First-principles data

## MgInAlS4 (space group I-4)
MPB, on r²SCAN+rVV10 with the gap of HSE06 results
least pitch of two waveguides at 1550 nm: 2126 nm

## Ba2IrO4 (space group I4/mmm), (001) surface
r2SCAN meta-GGA results
work function: 1.92 eV